Calculated properties

aqueous cleavage of the Si-O bond of Si(OH)3-OSO2OH (a cluster model of SiO2 in sulfuric acid) by H2PO4⁻, 3 further explicit waters, etchant at 1 mol/L, associative path
functional: ωB97M-V/SMD//B3LYP-D4
remark: this method missed its lab check
gas-phase electronic contribution to ΔG‡ at 25 °C: 15.6 kJ mol⁻¹
implicit solvation contribution to the free energy barrier at 25 °C: -1.3 kJ mol⁻¹
ZPE contribution to ΔG‡ at 25 °C: 5.9 kJ mol⁻¹
thermal enthalpy component of the free energy barrier at 25 °C: -6.2 kJ mol⁻¹
entropic component of the activation free energy (−TΔS, 25 °C): 13.2 kJ mol⁻¹

H/Si0.5Ge0.5(100)-(2×1) with two H per dimer (one on each atom), band of the bend of GeH bonded to three Si (2 modes per cell) at the reacting site after the step Si-H* + MoO2Cl2 → Si-MoO2Cl* + HCl, 1.2 nm² cell
functional: r2SCAN+rVV10
remark: not checked against measurements; one random arrangement of the alloy; the product may have lower forms
IIR per cell (E ⊥ surface): 0.0 km/mol

the aqueous cleavage of the Si-N bond of Si(NH2)F2-N(SiH3)2 (a cluster model of silicon nitride) by H2PO4⁻, 3 further explicit waters, etchant at 1 mol/L, associative path
functional: ωB97M-V/SMD//B3LYP-D4
remark: this method missed its lab check
G(INT4, adduct) − G(separated reactants) at 25 °C: -36.5 kJ mol⁻¹
Gibbs energy of the hydrogen-transfer transition state TS5 referenced to infinitely separated reactants at 25 °C: -18.3 kJ mol⁻¹
G_rel of the 5th intermediate (adduct, T = 25 °C, referenced to separated reactants): -38.8 kJ mol⁻¹
free-energy change at 25 °C on going from the separated reactants to the sixth transition state (cleavage of the Si-N bond): -19.2 kJ mol⁻¹
product-complex free energy at 25 °C, referenced to the free reactants: -59.1 kJ mol⁻¹

an In vacancy with added 3 H near the interface of amorphous HfO2 on amorphous In2O3, 3.0 Å into the amorphous In2O3 from interface 1
functional: TASK
remark: one site in one model; shallow levels aren't counted; includes a wider rearrangement of the stack
stable charge state at the a-In2O3 VBM: 6 e
equilibrium defect charge in the n-type limit, EF = EC of amorphous In2O3: 0.00 e

unsupported (001) nanosheet comprising 6 cationic layers of orthorhombic Pca21-ZrO2, polar axis c, 1×2 cell, with 2 × (OH⁻ added on the positive face and H⁺ added on the negative face), doped with 1 Nb for Zr and 1 N for O per 53 Å² cell, dopants in the middle layers
functional: r2SCAN+rVV10
remark: not checked against measurements
dopant-induced mean bond-vector change of cation layer 1 (layers counted from the polarization's positive face): 0.01 Å
dopant-induced mean bond-vector change of cation layer 2 (layers counted from the polarization's positive face): 0.01 Å
dopant-induced mean bond-vector change of cation layer 3 (layers counted from the polarization's positive face): 0.04 Å
dopant-induced mean bond-vector change of cation layer 4 (layers counted from the polarization's positive face): 0.08 Å
dopant-induced mean bond-vector change of cation layer 5 (layers counted from the polarization's positive face): 0.05 Å
dopant-induced mean bond-vector change of cation layer 6 (layers counted from the polarization's positive face): 0.03 Å

reaction Ir(acac)* + O* → Ir* + CH3C(O)2CHC(CH3)O* on Ir(100), acac: acetylacetonate
functional: optB88-vdW//rev-vdW-DF2
remark: this method puts whole depositions too far uphill
reaction energy with each species adsorbed separately: 0.42 eV

copper dialuminide (CuAl2) (I4/mcm), W-O pair (W on Al's site and interstitial O), θ phase structure, 96-site supercell, 2.22 Å apart, sharing no host neighbours, O beside 3 Al
functional: r2SCAN meta-GGA
remark: not checked against measurements; the interaction reaches far, so further shells and periodic images may matter
binding energy (positive for attraction): -0.823 eV

otherwise passivated Si(001)-(2×1):H surface, reaction CH3* + H* → CH4(g) (recombinative desorption) at facing atoms of two dimer rows (Si-CH3 and Si-H), 2.36 nm² cell
functional: r2SCAN+rVV10
saddle-point distance R(C···H) of the bond formed in the reaction: 1.38 Å
TS bond length of the scissile Si-C bond: 2.60 Å
TS bond length of the scissile Si-H bond: 1.78 Å
lower limit for the imaginary reaction-coordinate frequency of the activated complex: 955 cm⁻¹

ordered Hf0.5Zr0.5O2 (Pc), La–Ta defect pair (La_{Zr}–Ta_{Hf}), polar orthorhombic phase, Hf and Zr in alternate (001) planes, charge +1, spin 1/2, about C1 symmetry, nucleus: La with 8 O at 2.29 to 2.88 Å, part of the defect, 2.32 Å from the atom with the most spin
functional: r2SCAN on HSE06 geometries
remark: a lower, rearranged state exists; the isotropic part lacks core polarization
isotropic hyperfine constant a_iso of ¹³⁹La: 133 MHz
lanthanum-139 axial hyperfine parameter b (with A∥ = a + 2b): 49.3 MHz

baddeleyite-type hafnia, In–H defect pair (In_{Hf}–H_{i}), charge -1, spin 1/2, about C1 symmetry, nucleus: Hf with 7 O at 2.04 to 2.26 Å, 5.65 Å from the atom with the most spin
functional: r2SCAN on HSE06 geometries
remark: this charge is never the stable one
atomic spin population (Voronoi partitioning): 0.011 electrons

the gas-phase protolysis HfH3(CH3O) + H2 → HfH4 + CH3OH
functional: collision-limit rate theory on PW6B95-D3(BJ)//ωB97X-D3(BJ)
remark: the same calculation in ωB97M-V missed its lab check on rates; no saddle was found, and the real rate may be far lower
decadic logarithm of an upper limit on the reaction rate constant in cm³ per molecule per second at 100 °C in the high-pressure limit: -38.9
decadic logarithm of an upper limit on the reaction rate constant in cm³ per molecule per second at 200 °C in the high-pressure limit: -32.3
decadic logarithm of an upper limit on the reaction rate constant in cm³ per molecule per second at 300 °C in the high-pressure limit: -28.1
decadic logarithm of an upper limit on the reaction rate constant in cm³ per molecule per second at 400 °C in the high-pressure limit: -25.1

IrCl(CO)3 adsorbed on Si-terminated IrSi(011) (axes b < a < c) carrying 7.6 preadsorbed I per nm², 1.57 nm² cell
functional: r2SCAN+rVV10//rev-vdW-DF2
remark: the same calculation in rev-vdW-DF2 missed its lab check on clean surfaces; an adsorbed state may be short-lived; it may split as it lands; it binds differently on the clean surface
change in adsorption energy relative to the clean surface (positive = weaker binding): 2.73 eV

polar orthorhombic (Pca21) Hf0.5Zr0.5O2 with Zn on 3.12% of the cation sites and compensating vacancies on 1.56% of the O sites, (111) film at +2% biaxial strain, one quasi-random Zr16Hf15ZnO63 cell
functional: r2SCAN meta-GGA
remark: not checked against measurements
mean static dielectric constant at fixed strain: 26.6
out-of-plane static relative permittivity of the film, strain-clamped: 24.8
mean electronic dielectric constant: 4.82
static dielectric constant for E ∥ a (long axis), clamped cell: 21.4
static relative permittivity εr along the b axis at constant strain: 28.9
static dielectric tensor component ε33 at fixed strain, with 3 along the polar axis c: 29.7

4H-SiC (P63mc) with Be on 6.25% of the Si sites (3.0×10²¹ cm⁻³), periodic array of neutral dopants, site beside 4 C (hexagonal), at the undoped r2SCAN lattice, site symmetry 3m, no spin-orbit coupling
functional: TASK on r2SCAN geometries
remark: not checked against measurements; another form is close in energy, and other methods may prefer it; its carriers are neither clearly free nor bound
net magnetic moment per dopant: 0.47 μB
local magnetic moment of Be: 0.03 μB
spin moment on the atoms adjacent to Be: 0.26 μB

anatase titanium dioxide, N–Y defect pair (N_{O}–Y_{Ti}), charge +1, spin 1/2, about Cs symmetry, nucleus: Ti with 5 O at 1.79 to 2.03 Å and 1 N at 2.13 Å, 2.13 Å from the atom with the most spin
functional: r2SCAN on HSE06 geometries
⁴⁷Ti QCC: 31.3 MHz
atomic spin population (Voronoi partitioning): -0.007 electrons

hydroxylated (111) facet of bixbyite-structured Y2O3 with 3.1 bridged OH groups/nm², band of the antisymmetric deformation of CH3 bonded to Si (6 modes per cell) at the reacting site after the step O-H* + SiMe3(NMe2) → O-SiMe3* + HNMe2, 1.9 nm² cell
functional: r2SCAN+rVV10
remark: such values missed their lab check in r2SCAN+rVV10; the product may have lower forms
intensity-weighted ⟨ν̃_harm⟩: 1462 cm⁻¹
harmonic frequency of the deuterated isotopologue (D replacing H): 1055 cm⁻¹

adsorbate-free W(110), one impact of a neutral 50 eV Ar atom, incident at 75° from the normal, on a line that passes 1.79 Å from W at the top and 1.24 Å from W at the top, slab at 0 K
functional: r2SCAN molecular dynamics
remark: one trajectory, not a mean
off-normal exit angle of the reflected Ar projectile: 77 °
Ar scattering angle on reflection (0 = undeflected): 28 °

clean β-Si3N4(0001) slab, N atom (in C11H22HfN3; bonded to 2 C and Hf) of reacted HfCp(NMe2)3 (split into C11H22HfN3 (on N and Si) and H (on N)), coverage 0.67 per nm²
functional: r2SCAN+rVV10
remark: the surface is metastable, as it has a lower form; other products may be lower
interatomic distance between bonded N and C atoms: 1.46 Å
interatomic distance between bonded N and Hf atoms: 2.09 Å
Δz above the uppermost heavy atom of the adsorbate-free surface: 4.2 Å

single Ag adatom on Ti(0001) with both in-plane lattice constants reduced by 1.5%
functional: GGA-PBEsol
remark: not checked against measurements; the program warned about an electronic state
minimum activation energy for surface diffusion by hopping: 0.037 eV

(101) surface of α-cristobalite SiO2 with 4.9 Q³ silanols/nm², band of the bend of OH bonded to La and Si (mixed with the antisymmetric Si-O stretch of O bonded to La and two Si; the highest in wavenumber of 3 such; one mode per cell) at the reacting site after the step La-O-H* + HfCl4 → La-O-HfCl3* + HCl (earlier: LaCp3 binds at O-H and loses Cp as CpH, then H2O replaces the grafted group's Cp with OH, releasing CpH (twice)), 1.6 nm² cell
functional: r2SCAN+rVV10
remark: the product may have lower forms
band composition (share of the assigned motion): 44 %

SiH3N(CH3)2* on Si-terminated tetragonal WSi2(112) precovered with 14.5 Si*/nm², 1.24 nm² cell
functional: rev-vdW-DF2
remark: the search may have missed a lower arrangement of the layer
shortest N–Si bond length between adsorbate and surface: 2.02 Å
internal C-N bond length of the adsorbate: 1.50 Å
internal N-Si bond length of the adsorbate: 1.83 Å
length of the longest Si-H bond within the adsorbed species: 1.50 Å

the reaction Ru(chd)(CO)3* → Ru(chd)(CO)2* + CO* on Ru(10-15) precovered with 1.2 chd per nm², 1.69 nm² cell, chd: 1,3-cyclohexadiene
functional: optB88-vdW//rev-vdW-DF2
remark: the same calculation in rev-vdW-DF2 missed its lab check on clean surfaces' barriers
ETS − E(gas-phase reactant): -3.47 eV
ΔEa,app (covered − clean), with gas-phase reference states: 0.25 eV

monoclinic zirconium dioxide (P21/c), Ir substitutional on Zr, net spin 3 μB at charge +2 and 2 μB at charge +1
functional: r2SCAN meta-GGA
remark: the spin is unsure
offset ΔQ of the potential energy curve minima for charge states +2 and +1: 1.50 amu^½ Å
largest atom displacement on changing charge state, +2/+1: 0.14 Å

ordered Ge0.25Si0.75 (P-4m2), F substitutional on Ge, an ordered alloy
functional: DD-RSH-CAM
remark: a charge may not be stable; this method missed its lab check
Ec − ε(-/0): 0.11 eV

a-HfO2 on a-InGaZn4O7, model's 21 O atoms bonded to four Hf in the amorphous HfO2 in a stack
functional: PBEsol on HSE06 geometries
remark: atoms' shifts narrowly missed their lab check; one small model of the interface
avg. initial-state O 1s CLS vs. mean BE in the a-HfO2 interior: 0.14 eV
lowest initial-state shift ΔEB of the O 1s level relative to its mean in the interior of the amorphous HfO2: -0.43 eV
highest initial-state contribution to the oxygen 1s binding-energy shift relative to the mean line inside the a-HfO2: 0.51 eV

gaseous SeCl(NMe2), name: chloro(dimethylamido)selenium
functional: binary-encounter-Bethe (BEB) theory on Hartree-Fock orbitals with an ωB97M-V threshold
remark: this method missed its lab check
peak electron-impact total ionization cross section (TICS): 14.5 Å²

amorphous Ga-Zn-O with Ga:Zn = 5:1, O atom (neighbours Ga at 1.77 Å (which has 4 O), Ga at 1.79 Å (4 O)), defect-free, quenched sample 2, 1 eV broadening, energy scale calibrated to ZnO's measured peak
functional: r2SCAN with half a core hole
remark: not checked against measurements; a learned potential made the glass
O K-edge σ_abs at peak 1 of 3: 0.94 Mb
O K-edge XANES peak height (absolute cross section, 2nd of 3 peaks): 1.03 Mb
O K-edge NEXAFS cross section at the 3rd of 3 maxima: 0.61 Mb

amorphous mixed oxide of indium, gallium and zinc in the atomic proportions 1:1:2, Zn atom (bonded to 5 O; 3.37 Å from the defect) at an O vacancy (charge +2; the missing O was bonded to 2 In, 1 Ga and 1 Zn; nearest metals In at 2.3 Å, Zn at 2.5 Å, Ga at 2.8 Å, In at 2.8 Å and Ga at 3.0 Å)
functional: r2SCAN meta-GGA
remark: such values missed their lab check; a learned potential made the glass; the sign means little, as η is near 1
QCC C_Q for Zn-67: 16.6 MHz
electric field gradient asymmetry parameter: 0.95

initially bare Ge(100), with buckled dimers (p(2×2)), then modified (added HF: 0.8 per nm²), recoil ejection of F from the surface, kick along the outward normal to the F atom, which has 1 F-Ge bond to the surface and is outermost, 1.28 nm² cell at 0 K
functional: PBEsol on r2SCAN geometries
remark: the same calculation in r2SCAN missed its lab check on differences between elements' cohesive energies
rigid dissociation energy for loss of neutral F (no atoms relaxed): 5.24 eV

amorphous mixed oxide of indium, gallium and zinc in the atomic proportions 1:3:2, O atom (bonded to 1 In, 1 Ga and 1 Zn; 3.04 Å from the defect) at an O vacancy (charge +2; the missing O was bonded to 2 In, 1 Ga and 1 Zn; nearest metals Zn at 2.2 Å, In at 2.3 Å, In at 2.3 Å, Ga at 2.9 Å and Ga at 3.2 Å)
functional: HSE06 on r2SCAN geometries
remark: such values missed their lab check; a learned potential made the glass
¹⁷O quadrupolar coupling constant C_Q: 4.00 MHz

wurtzite zinc oxide (P63mc), Au substitutional on Zn, charge +1, Au relaxed off the site, no free-carrier scattering, 1e20 defects/cm³
functional: PBEsol (partly with r2SCAN force constants) + T-matrix and Boltzmann transport
remark: the same calculation in r2SCAN missed its lab check on dopants that give free carriers; the defect's scattering is probably a little low; sensitive to a small gap between the defect's levels
phonon thermal conductivity normal to the c-axis at 300 K: 24.1 W/mK
lattice thermal conductivity along the c axis at 300 K: 28.4 W/mK

Sb_4/ML-MoTe2 (ML = monolayer), lowest form found, unreacted with the surface
functional: GGA-PBEsol
remark: the same calculation in r2SCAN+rVV10 missed its lab check
binding energy per atom relative to isolated adatoms (positive = bound): 2.09 eV
energy to remove one atom from the cluster as an isolated adatom: 3.46 eV
average energy per atom needed to remove all atoms of the cluster from the surface to vacuum as free atoms: 2.70 eV
energy cost of dividing into two surface-bound clusters with 2 and 2 atoms: 3.26 eV